Relaxed structures from a DFT study of interstitial C near the interface of Al2O3 on 4H-SiC(0001)

They can include metastable forms and reference structures, such as a clean host or a free molecule. Learned potentials proposed many of the starting structures, and made any amorphous part.

A periodic cell (Al50C76H4O81Si75, charge -4), relaxed in r2SCAN:
286
Lattice="11.0974 0 0 -0.4268 11.0892 0 0.2194 0.2714 24.2736" pbc="T T T"
C 8.16 0.787 0.095
C 7.282 3.73 0.22
C 4.25 4.43 0.174
C 6.478 6.647 0.216
C 0.426 8.222 0.2
C 5.565 9.602 0.213
C 0.089 0.088 0.286
C 5.153 1.497 0.31
C 10.279 3.104 0.313
C 1.261 5.194 0.329
C 3.427 7.496 0.295
C 8.661 8.929 0.262
C 2.22 2.303 0.386
C 9.44 5.986 0.436
C 2.593 10.419 0.374
Si 4.731 6.165 0.746
Si 6.471 0.249 0.775
Si 8.585 2.517 0.782
Si 5.576 3.257 0.813
Si 1.677 6.992 0.809
Si 6.881 8.389 0.781
Si 8.997 10.689 0.805
Si 0.426 1.865 0.868
Si 7.717 5.436 0.882
Si 3.917 9.174 0.947
Si 0.867 9.871 0.921
Si 3.489 1.044 1.003
Si 2.617 4.041 0.977
Si 10.675 4.734 1.03
Si 9.905 7.701 0.952
C 6.455 0.284 2.723
C 8.571 2.505 2.741
C 5.582 3.252 2.748
C 4.729 6.209 2.711
C 6.899 8.423 2.719
C 9.021 10.668 2.736
C 0.483 1.789 2.782
C 2.602 4.008 2.842
C 7.718 5.457 2.788
C 1.738 6.947 2.756
C 9.869 7.701 2.832
C 3.887 9.177 2.818
C 0.901 9.907 2.81
C 3.467 1.039 2.853
C 10.707 4.742 2.886
Si 1.744 0.546 3.419
Si 9.854 1.297 3.381
Si 6.872 2.015 3.36
Si 3.898 2.776 3.429
Si 0.894 3.506 3.446
Si 8.986 4.222 3.417
Si 6.005 4.977 3.377
Si 3.034 5.742 3.396
Si 0.048 6.469 3.444
Si 8.153 7.189 3.392
Si 5.182 7.924 3.364
Si 2.175 8.665 3.409
Si 10.282 9.43 3.408
Si 7.31 10.153 3.354
Si 4.337 10.891 3.418
C 1.748 0.542 5.311
C 9.856 1.29 5.292
C 6.863 2.016 5.281
C 3.888 2.766 5.321
C 0.901 3.498 5.332
C 8.995 4.232 5.316
C 6.008 4.979 5.289
C 3.033 5.728 5.305
C 0.048 6.464 5.332
C 8.148 7.194 5.296
C 5.17 7.926 5.281
C 2.177 8.667 5.309
C 10.281 9.426 5.302
C 7.299 10.149 5.271
C 4.316 10.89 5.309
Si 6.448 0.29 5.911
Si 3.458 1.035 5.923
Si 0.467 1.772 5.926
Si 8.564 2.51 5.919
Si 5.598 3.257 5.923
Si 2.61 4.001 5.936
Si 10.709 4.732 5.933
Si 7.716 5.47 5.918
Si 4.74 6.209 5.927
Si 1.754 6.948 5.942
Si 9.854 7.697 5.919
Si 6.87 8.426 5.912
Si 3.89 9.159 5.919
Si 0.895 9.903 5.921
Si 8.999 10.653 5.909
C 6.434 0.284 7.798
C 3.454 1.034 7.805
C 0.469 1.767 7.807
C 8.559 2.509 7.811
C 5.598 3.259 7.813
C 2.61 3.995 7.825
C 10.711 4.728 7.818
C 7.723 5.475 7.804
C 4.737 6.205 7.824
C 1.753 6.938 7.827
C 9.854 7.696 7.796
C 6.861 8.425 7.804
C 3.882 9.159 7.812
C 0.897 9.893 7.803
C 8.994 10.65 7.794
Si 8.127 0.777 8.434
Si 5.166 1.531 8.432
Si 2.179 2.268 8.441
Si 10.274 2.994 8.424
Si 9.429 5.976 8.437
Si 0.464 8.166 8.443
Si 8.567 8.922 8.432
Si 2.601 10.397 8.441
Si 10.711 11.124 8.423
Si 7.296 3.766 8.464
Si 4.319 4.478 8.472
Si 1.324 5.214 8.465
Si 6.448 6.697 8.459
Si 3.458 7.438 8.462
Si 5.585 9.65 8.462
C 8.101 0.769 10.32
C 5.157 1.538 10.295
C 2.178 2.271 10.338
C 10.263 2.981 10.296
C 9.445 5.992 10.303
C 6.453 6.69 10.342
C 0.47 8.155 10.325
C 8.562 8.927 10.304
C 2.595 10.404 10.328
C 10.711 11.11 10.3
C 7.305 3.782 10.376
C 4.318 4.464 10.382
C 1.322 5.196 10.367
C 3.448 7.432 10.354
C 5.572 9.639 10.365
Si 3.461 1.043 10.93
Si 0.459 1.754 10.888
Si 8.55 2.491 10.875
Si 10.681 4.72 10.933
Si 0.894 9.876 10.934
Si 8.981 10.646 10.901
Si 6.379 0.282 10.985
Si 5.611 3.23 11.008
Si 2.605 3.981 10.989
Si 7.777 5.528 11.034
Si 4.75 6.207 10.966
Si 1.74 6.919 10.974
Si 9.849 7.713 10.951
Si 6.865 8.412 10.998
Si 3.86 9.159 10.983
H 0.472 1.72 12.361
O 8.471 2.409 12.523
O 10.569 4.66 12.51
H 4.73 6.2 12.456
O 9.053 10.725 12.526
O 6.152 0.343 12.598
O 3.52 1.103 12.576
O 5.663 3.104 12.65
O 1.811 6.899 12.62
O 9.75 7.885 12.593
O 6.923 8.275 12.589
O 3.724 9.248 12.617
O 0.872 9.698 12.565
O 2.68 3.958 12.665
O 8.002 5.703 12.653
Al 8.12 7.428 13.576
Al 4.247 10.928 13.6
Al 9.562 1.051 13.736
Al 6.99 2.387 13.682
Al 9.363 4.163 13.691
Al 2.049 8.491 13.675
Al 10.196 9.423 13.684
Al 3.554 2.613 13.81
Al 2.55 5.356 14.008
O 10.296 2.641 14.134
O 10.51 11.149 14.34
O 7.935 1.011 14.54
O 7.752 3.783 14.558
O 8.733 8.892 14.602
O 2.722 10.174 14.571
O 4.767 1.559 14.656
O 2.021 1.784 14.673
O 2.909 7.026 14.717
O 0.493 8.763 14.726
O 3.833 4.241 14.796
Al 1.117 11.056 14.823
O 1.196 4.571 14.961
O 9.739 5.291 15.025
O 5.266 10.2 15.016
Al 0.654 2.845 15.077
O 7.588 6.829 15.218
Al 6.637 11.135 15.714
Al 7.869 5.143 15.777
Al 0.08 5.522 16.025
Al 3.94 9.507 16.035
Al 8.155 8.377 16.225
Al 4.654 1.42 16.441
Al 4.418 4.37 16.493
Al 2.822 7.118 16.501
O 0.618 10.646 16.519
O 11.012 2.382 16.625
O 0.954 6.917 16.563
Al 0.39 8.64 16.598
O 6.399 1.388 16.736
O 6.275 4.433 16.675
O 2.356 8.852 16.749
O 4.561 7.909 16.83
O 7.375 9.991 16.833
O 3.653 10.969 16.989
O 9.717 8.404 17.134
O 4.194 2.842 17.268
O 8.92 5.13 17.304
O 3.204 5.517 17.284
Al 0.347 0.946 17.568
Al 6.819 2.917 17.623
O 0.327 4.728 17.633
O 7.32 7.449 17.717
Al 2.04 10.444 17.749
Al 10.034 3.572 17.767
O 8.531 2.595 17.86
O 2.047 1.101 18.013
Al 5.648 7.745 18.226
Al 8.744 6.557 18.369
O 9.735 11.178 18.439
Al 1.854 5.106 18.516
O 0.643 9.094 18.545
Al 7.14 10.257 18.623
O 5.58 9.437 18.898
Al 9.991 9.146 19.04
Al 9.115 1.39 19.244
O 10.517 2.626 19.226
O 2.814 9.942 19.223
O 7.385 0.778 19.31
O 6.33 3.506 19.282
O 2.23 3.581 19.329
Al 2.907 1.877 19.364
O 5.398 6.425 19.509
O 9.919 7.29 19.451
O 4.667 1.198 19.579
O 1.738 6.548 19.631
O 8.238 9.313 19.58
Al 4.371 10.492 19.704
O 8.221 5.578 19.77
Al 1.878 8.447 19.772
Al 6.571 5.13 19.939
Al 0.751 2.912 20.423
Al 5.847 2.247 20.467
O 3.48 8.153 20.586
C 1.715 1.199 20.693
O 9.366 0.775 20.981
O 0.434 4.596 20.969
Al 9.528 6.316 20.966
Al 4.453 6.866 21.041
O 10.261 9.675 20.98
Al 11.094 0.592 21.39
Al 1.439 5.962 21.423
Al 8.538 9.277 21.378
O 4.722 3.088 21.486
O 1.457 9.024 21.478
O 4.526 10.299 21.468
O 7.254 2.348 21.749
O 3.341 5.594 21.668
O 8.348 7.477 21.722
O 6.528 5.212 21.769
O 11.029 6.979 21.836
O 10.854 2.424 21.95
O 5.752 7.838 21.86
Al 3.069 9.327 22.019
O 7.194 10.31 21.999
O 9.19 4.794 22.122
Al 8.205 0.912 22.295
Al 2.274 1.091 22.43
Al -0.012 8.698 22.424
Al 7.648 3.966 22.504
Al 6.968 6.803 22.536
Al 5.713 9.533 22.509
Al 10.781 4.005 22.62
Al 3.87 4.101 22.557
O 0.666 0.27 23.116
O 9.361 9.29 23.138
O 2.72 2.676 23.189
O 1.213 5.13 23.188
O 3.606 8.101 23.161
O 2.813 10.83 23.169
H 5.273 1.77 23.49
H 9.75 6.269 23.625

A periodic cell (Al50C76H4O81Si75, charge -4), relaxed in r2SCAN:
286
Lattice="11.0974 0 0 -0.4268 11.0892 0 0.2194 0.2714 24.2736" pbc="T T T"
C 8.181 0.771 0.146
C 2.233 2.286 0.238
C 10.331 3.083 0.2
C 7.311 3.724 0.225
C 4.283 4.429 0.179
C 6.484 6.64 0.222
C 0.447 8.188 0.193
C 0.031 0.098 0.295
C 5.185 1.473 0.291
C 3.454 7.49 0.286
C 8.676 8.894 0.31
C 5.593 9.588 0.252
C 2.636 10.312 0.265
C 1.298 5.217 0.382
C 9.459 5.965 0.434
Si 6.494 0.236 0.795
Si 3.47 0.944 0.817
Si 0.477 1.833 0.823
Si 8.613 2.496 0.768
Si 5.598 3.23 0.81
Si 4.742 6.169 0.755
Si 1.72 6.997 0.847
Si 6.893 8.378 0.814
Si 0.919 9.893 0.822
Si 2.638 3.995 0.949
Si 7.727 5.427 0.886
Si 9 10.67 0.885
Si 10.706 4.72 1.036
Si 9.926 7.683 0.979
Si 3.914 9.178 0.954
C 6.464 0.274 2.735
C 3.463 1.023 2.748
C 8.603 2.501 2.724
C 5.599 3.239 2.737
C 4.738 6.199 2.712
C 6.905 8.407 2.743
C 0.497 1.791 2.754
C 2.613 3.989 2.817
C 7.729 5.448 2.788
C 1.753 6.948 2.772
C 9.887 7.681 2.847
C 3.904 9.161 2.83
C 0.891 9.906 2.759
C 9.008 10.643 2.787
C 10.718 4.721 2.879
Si 6.891 2.003 3.346
Si 1.76 0.536 3.372
Si 9.875 1.283 3.374
Si 3.903 2.74 3.383
Si 0.911 3.485 3.435
Si 8.996 4.212 3.416
Si 6.013 4.965 3.37
Si 3.046 5.727 3.387
Si 0.064 6.456 3.447
Si 8.163 7.178 3.402
Si 5.185 7.917 3.374
Si 2.18 8.678 3.397
Si 10.297 9.421 3.409
Si 7.305 10.139 3.381
Si 4.329 10.891 3.387
C 1.757 0.534 5.287
C 9.871 1.283 5.289
C 6.881 2.01 5.268
C 3.896 2.749 5.292
C 0.909 3.488 5.323
C 9.005 4.225 5.311
C 6.016 4.972 5.28
C 3.041 5.715 5.296
C 0.057 6.449 5.332
C 8.158 7.187 5.301
C 5.176 7.92 5.287
C 2.179 8.666 5.303
C 10.294 9.416 5.307
C 7.302 10.14 5.288
C 4.318 10.891 5.293
Si 6.451 0.287 5.902
Si 3.462 1.027 5.91
Si 0.481 1.76 5.921
Si 8.578 2.502 5.912
Si 5.605 3.245 5.9
Si 2.619 3.985 5.918
Si 10.719 4.72 5.931
Si 7.725 5.463 5.912
Si 4.746 6.204 5.916
Si 1.763 6.942 5.932
Si 9.865 7.689 5.919
Si 6.876 8.418 5.916
Si 3.893 9.16 5.91
Si 0.905 9.9 5.92
Si 9.009 10.645 5.909
C 6.441 0.285 7.791
C 3.459 1.029 7.801
C 0.48 1.759 7.813
C 8.57 2.504 7.804
C 5.605 3.253 7.795
C 2.614 3.984 7.811
C 10.716 4.719 7.817
C 7.731 5.47 7.796
C 4.743 6.207 7.808
C 1.76 6.932 7.82
C 9.862 7.69 7.797
C 6.87 8.421 7.803
C 3.885 9.162 7.812
C 0.906 9.89 7.812
C 9.005 10.647 7.799
Si 8.136 0.777 8.432
Si 5.17 1.526 8.42
Si 2.191 2.26 8.445
Si 10.281 2.985 8.429
Si 7.307 3.76 8.446
Si 4.323 4.48 8.434
Si 9.435 5.97 8.435
Si 6.454 6.694 8.445
Si 0.471 8.158 8.442
Si 8.575 8.919 8.433
Si 5.594 9.651 8.45
Si 10.721 11.116 8.436
Si 1.329 5.207 8.453
Si 3.463 7.437 8.453
Si 2.606 10.399 8.454
C 8.112 0.774 10.321
C 5.167 1.541 10.289
C 10.265 2.972 10.307
C 4.319 4.478 10.325
C 9.447 5.986 10.302
C 6.457 6.693 10.325
C 0.473 8.138 10.329
C 8.567 8.928 10.305
C 5.583 9.648 10.345
C 10.723 11.1 10.322
C 2.195 2.267 10.358
C 7.314 3.785 10.356
C 1.323 5.191 10.357
C 3.45 7.434 10.352
C 2.601 10.411 10.362
Si 0.468 1.749 10.903
Si 8.546 2.493 10.903
Si 5.613 3.257 10.923
Si 10.679 4.713 10.936
Si 4.758 6.208 10.941
Si 8.984 10.646 10.914
Si 6.4 0.288 10.98
Si 3.486 1.054 10.977
Si 2.62 3.993 10.956
Si 7.774 5.53 11.024
Si 1.745 6.906 10.974
Si 9.844 7.708 10.957
Si 6.865 8.415 10.983
Si 3.882 9.159 10.964
Si 0.897 9.849 10.959
H 0.49 1.722 12.376
H 4.737 6.18 12.43
O 10.557 4.659 12.514
O 9.029 10.733 12.535
O 6.171 0.342 12.597
O 3.635 1.148 12.65
O 8.434 2.438 12.55
O 5.596 3.207 12.577
O 2.765 4.022 12.626
O 7.973 5.708 12.643
O 1.819 6.847 12.631
O 9.717 7.877 12.599
O 6.889 8.281 12.575
O 3.802 9.258 12.6
O 0.86 9.591 12.58
Al 4.241 10.804 13.484
Al 4.021 2.933 13.604
Al 8.076 7.431 13.569
Al 9.593 1.052 13.74
Al 9.346 4.138 13.693
Al 1.92 8.464 13.748
Al 10.166 9.379 13.733
Al 6.896 2.338 13.808
Al 2.532 5.454 13.949
O 10.334 2.643 14.142
O 10.564 11.108 14.287
O 7.998 1.042 14.589
O 7.733 3.79 14.569
O 8.67 8.888 14.611
O 2.575 10.103 14.555
O 5.211 2.095 14.667
O 3.891 4.426 14.725
O 2.874 7.113 14.722
O 2.03 1.796 14.831
O 0.376 8.557 14.78
Al 1.131 11.174 14.874
O 1.218 4.646 14.951
O 9.721 5.333 15.001
Al 0.695 2.903 15.094
O 4.923 10.665 15.142
O 7.484 6.828 15.19
Al 7.793 5.159 15.731
Al 0.068 5.598 15.966
Al 3.802 9.674 16.119
Al 7.839 0.362 16.192
Al 4.92 1.194 16.181
Al 8.03 8.379 16.225
Al 4.401 4.351 16.422
Al 2.922 7.208 16.493
O 0.585 10.646 16.529
Al 0.38 8.602 16.634
O 11.013 2.566 16.668
O 6.191 4.416 16.695
O 1.073 6.87 16.707
O 9.512 0.392 16.755
O 4.561 8.064 16.831
O 6.515 1.398 16.916
O 2.317 8.902 16.855
O 7.127 9.858 16.911
O 4.128 2.708 17.121
O 9.661 8.285 17.077
O 3.434 11.157 17.085
O 3.269 5.561 17.225
O 8.775 5.101 17.251
Al 11.139 0.911 17.383
O 0.164 4.864 17.627
Al 6.745 2.997 17.702
Al 9.908 3.656 17.727
O 7.272 7.406 17.716
Al 1.862 10.53 17.872
O 8.415 2.692 18.019
O 1.682 1.147 18.231
Al 1.752 5.367 18.28
Al 8.657 6.494 18.334
Al 5.643 7.822 18.251
C 9.195 11.095 18.308
Al 3.091 2.189 18.49
O 0.532 9.045 18.558
Al 9.803 9.085 18.847
Al 7.239 10.37 18.825
O 2.199 3.712 18.985
O 5.633 9.474 19.033
O 10.347 2.92 19.31
O 6.115 3.48 19.347
Al 9.039 1.567 19.414
O 9.815 7.248 19.415
O 2.545 10.104 19.417
O 5.448 6.4 19.493
O 1.646 6.537 19.643
O 7.123 0.904 19.671
O 8.176 5.479 19.745
O 4.082 1.456 19.816
Al 1.81 8.424 19.775
O 8.203 9.225 19.798
O 3.639 8.099 19.948
Al 4.167 9.825 19.926
Al 0.803 3.183 19.967
Al 6.519 5.087 19.965
Al 5.844 2.065 20.465
O 1.304 1.821 20.865
Al 9.397 6.285 20.913
Al 4.426 6.933 20.928
O 9.64 1.046 21.108
O 0.636 4.456 21.129
O 10.437 9.697 21.162
Al 1.469 6.056 21.435
Al 0.389 0.361 21.54
Al 3.016 1.599 21.482
Al 8.602 9.214 21.518
O 3.398 5.621 21.611
O 1.666 8.493 21.603
O 4.349 10.261 21.642
O 4.599 2.797 21.669
O 7.274 2.337 21.826
O 6.488 5.142 21.796
O 10.895 6.83 21.791
O 8.283 7.389 21.759
O 5.697 7.854 21.818
O 9.236 4.682 22.042
O 1.854 11.113 21.958
O 7.244 10.317 22.062
Al 8.348 0.911 22.35
Al 7.67 3.932 22.526
Al 6.867 6.78 22.546
Al 0.029 8.496 22.461
Al 3.914 4.151 22.601
Al 5.686 9.536 22.563
Al 2.771 9.738 22.603
Al 10.868 4.269 22.69
O 2.637 2.812 23.043
O 11.032 0.566 23.194
O 1.244 5.309 23.226
O 3.633 8.196 23.169
O 9.371 9.101 23.197
H 5.406 1.758 23.469
H 9.725 6.294 23.62

A periodic cell (Al50C76H4O81Si75, charge +1, net moment 1 μB), relaxed in r2SCAN:
286
Lattice="11.0974 0 0 -0.4268 11.0892 0 0.2194 0.2714 24.2736" pbc="T T T"
C 8.163 0.822 0.162
C 10.313 3.095 0.224
C 7.308 3.779 0.248
C 4.274 4.456 0.177
C 6.499 6.689 0.219
C 3.433 7.52 0.245
C 0.436 8.237 0.181
C 5.591 9.66 0.172
C 0.053 0.127 0.336
C 5.167 1.536 0.32
C 1.281 5.248 0.342
C 8.667 8.935 0.289
C 2.581 10.491 0.275
C 2.196 2.352 0.385
C 9.458 6.005 0.425
Si 6.473 0.288 0.827
Si 8.596 2.547 0.814
Si 5.599 3.289 0.85
Si 4.745 6.206 0.752
Si 1.7 7.032 0.836
Si 6.888 8.427 0.807
Si 0.447 1.867 0.916
Si 7.731 5.479 0.915
Si 3.921 9.22 0.878
Si 0.868 9.917 0.887
Si 8.993 10.704 0.873
Si 3.482 1.088 0.978
Si 2.627 4.072 0.998
Si 10.698 4.759 1.042
Si 9.916 7.722 0.985
C 6.46 0.309 2.735
C 8.594 2.536 2.738
C 4.736 6.236 2.694
C 6.899 8.453 2.72
C 3.464 1.068 2.821
C 0.484 1.823 2.799
C 5.594 3.28 2.752
C 2.61 4.038 2.842
C 7.73 5.488 2.794
C 1.746 6.975 2.751
C 9.882 7.718 2.839
C 3.885 9.21 2.757
C 0.909 9.935 2.775
C 9.018 10.681 2.765
C 10.714 4.753 2.874
Si 1.749 0.568 3.418
Si 9.862 1.315 3.405
Si 6.884 2.04 3.37
Si 3.905 2.799 3.431
Si 8.993 4.248 3.434
Si 6.015 5.006 3.385
Si 3.044 5.77 3.403
Si 8.159 7.217 3.407
Si 5.18 7.955 3.352
Si 2.182 8.696 3.396
Si 10.295 9.45 3.418
Si 7.31 10.173 3.382
Si 4.334 10.916 3.406
Si 0.905 3.527 3.466
Si 0.058 6.488 3.452
C 1.755 0.556 5.305
C 9.865 1.304 5.302
C 6.878 2.033 5.276
C 3.897 2.78 5.313
C 0.909 3.516 5.338
C 9.005 4.249 5.32
C 6.018 4.998 5.284
C 3.041 5.744 5.299
C 0.054 6.473 5.329
C 8.156 7.213 5.299
C 5.173 7.948 5.263
C 2.184 8.685 5.291
C 10.294 9.439 5.304
C 7.306 10.164 5.279
C 4.32 10.906 5.292
Si 6.455 0.305 5.906
Si 3.466 1.048 5.919
Si 0.478 1.786 5.934
Si 8.576 2.525 5.927
Si 5.608 3.272 5.917
Si 2.619 4.014 5.936
Si 10.717 4.745 5.945
Si 7.725 5.487 5.923
Si 4.748 6.228 5.916
Si 1.76 6.963 5.935
Si 9.864 7.71 5.924
Si 6.875 8.441 5.91
Si 3.894 9.176 5.909
Si 0.906 9.914 5.922
Si 9.008 10.663 5.916
C 6.446 0.293 7.792
C 3.466 1.04 7.802
C 0.483 1.774 7.816
C 8.572 2.517 7.816
C 5.611 3.265 7.806
C 2.619 3.999 7.824
C 10.717 4.734 7.829
C 7.733 5.482 7.81
C 4.748 6.215 7.807
C 1.755 6.943 7.821
C 9.862 7.701 7.803
C 6.87 8.431 7.799
C 3.886 9.167 7.803
C 0.908 9.895 7.807
C 9.007 10.653 7.8
Si 8.143 0.784 8.428
Si 5.178 1.536 8.417
Si 2.196 2.271 8.443
Si 10.286 2.998 8.432
Si 4.33 4.487 8.445
Si 9.437 5.982 8.444
Si 6.454 6.705 8.447
Si 3.462 7.436 8.434
Si 0.47 8.167 8.446
Si 8.575 8.924 8.431
Si 5.593 9.655 8.436
Si 2.609 10.406 8.431
Si 10.725 11.127 8.418
Si 7.309 3.77 8.457
Si 1.332 5.215 8.459
C 8.126 0.769 10.327
C 5.18 1.535 10.29
C 10.277 2.976 10.313
C 4.333 4.468 10.348
C 9.448 5.99 10.323
C 6.457 6.696 10.337
C 3.447 7.414 10.324
C 8.566 8.923 10.318
C 5.574 9.64 10.34
C 2.605 10.406 10.335
C 10.73 11.104 10.299
C 2.206 2.262 10.36
C 7.317 3.778 10.382
C 1.33 5.184 10.368
C 0.473 8.142 10.351
Si 6.411 0.276 10.941
Si 3.496 1.04 10.942
Si 0.479 1.746 10.885
Si 8.564 2.491 10.89
Si 10.689 4.715 10.939
Si 4.755 6.204 10.941
Si 3.861 9.13 10.903
Si 0.904 9.868 10.925
Si 9.006 10.642 10.882
Si 5.619 3.24 10.953
Si 2.632 3.981 10.963
Si 7.769 5.523 11.016
Si 1.751 6.896 10.96
Si 9.844 7.708 10.969
Si 6.855 8.418 10.976
H 0.498 1.68 12.361
H 4.717 6.193 12.435
O 10.566 4.672 12.524
O 9.125 10.707 12.524
O 6.218 0.287 12.581
O 3.663 1.087 12.625
O 8.486 2.421 12.557
O 5.61 3.112 12.624
O 2.792 3.976 12.645
O 1.853 6.844 12.626
O 6.875 8.316 12.593
O 3.712 9.176 12.553
O 0.872 9.664 12.576
O 7.945 5.707 12.653
O 9.695 7.899 12.653
Al 4.253 10.731 13.393
Al 8.063 7.368 13.484
Al 3.996 2.787 13.627
Al 2.052 8.454 13.627
Al 10.245 9.447 13.624
Al 9.65 1.047 13.698
Al 9.387 4.044 13.654
Al 6.934 2.257 13.763
Al 2.627 5.396 13.915
O 10.392 2.603 14.109
O 10.577 11.11 14.37
O 8.022 0.878 14.507
O 2.754 10.148 14.528
O 7.781 3.697 14.583
O 8.458 9.116 14.577
O 5.251 1.845 14.678
O 3.983 4.335 14.736
O 2.984 7.063 14.701
O 0.473 8.633 14.709
O 2.145 1.777 14.754
O 5.287 10.092 14.8
Al 1.213 11.144 14.799
Al 7.08 10.329 14.87
Al 0.771 2.837 15.004
O 1.314 4.566 14.955
O 9.803 5.171 15.05
O 7.73 6.815 15.209
Al 7.981 5.081 15.694
Al 3.995 9.519 15.92
Al 0.175 5.483 15.971
Al 8.159 8.319 16.244
Al 5.002 1.382 16.332
Al 4.503 4.382 16.413
Al 2.982 7.128 16.467
Al 0.545 8.559 16.51
O 0.769 10.717 16.527
O 11.006 2.362 16.57
O 1.115 6.815 16.646
O 7.244 9.923 16.634
O 2.436 8.864 16.715
O 6.294 4.391 16.751
O 4.654 7.98 16.839
O 9.817 8.324 16.945
O 3.737 11.037 16.876
O 4.17 2.761 17.138
O 6.522 1.391 17.22
O 8.883 4.98 17.284
O 3.331 5.508 17.267
Al 0.391 0.983 17.567
Al 10.081 3.484 17.719
O 0.33 4.68 17.658
Al 2.156 10.484 17.676
O 7.383 7.46 17.755
Al 6.852 3.067 17.859
Al 6.785 10.993 18.083
O 9.945 10.755 18.189
O 2.026 1.097 18.261
O 8.538 2.75 18.315
Al 5.736 7.942 18.255
Al 1.89 5.228 18.37
Al 8.612 6.33 18.35
O 0.704 8.884 18.498
Al 3.335 2.206 18.588
Al 10.065 8.803 18.689
O 5.663 9.714 18.802
C 8.764 10.853 18.854
O 10.763 2.262 19.082
O 2.363 3.596 19.172
O 2.777 10.003 19.224
O 9.816 7.157 19.33
O 6.049 3.602 19.429
O 8.526 9.598 19.437
O 4.529 1.251 19.524
Al 8.89 1.577 19.635
O 5.431 6.612 19.569
O 7.111 1.071 19.739
O 1.743 6.46 19.669
Al 4.354 10.537 19.688
O 8.134 5.46 19.793
Al 1.899 8.433 19.769
Al 6.444 5.224 20.016
Al 1.009 2.848 20.071
Al 5.845 2.147 20.524
O 3.499 8.218 20.546
Al 9.437 6.319 20.919
O 1.527 1.412 21.025
O 0.591 4.2 21.113
Al 4.452 6.97 21.149
O 10.294 9.848 21.115
O 9.6 1.352 21.317
Al 1.484 5.846 21.397
Al 8.615 9.32 21.446
O 4.531 10.398 21.449
O 1.438 9.042 21.452
Al 11.15 0.417 21.568
O 4.393 2.614 21.645
O 3.421 5.519 21.601
O 8.281 7.531 21.558
O 11.008 6.902 21.689
O 6.458 5.282 21.832
O 7.177 2.468 21.879
O 5.769 7.996 21.888
O 7.323 10.461 21.924
O 9.236 4.778 22.049
Al 3.062 9.36 22.023
Al 2.969 1.476 22.143
Al 8.211 1.058 22.46
Al 0.029 8.601 22.487
Al 5.805 9.703 22.477
Al 3.899 4.115 22.637
Al 7.639 4.065 22.575
Al 6.947 6.917 22.566
Al 10.828 4.211 22.727
O 2.744 10.975 23.02
O 3.522 8.016 23.074
O 0.446 0.499 23.195
O 2.56 2.857 23.18
O 1.208 5.271 23.176
O 9.345 9.15 23.153
H 5.367 1.798 23.501
H 9.736 6.325 23.612
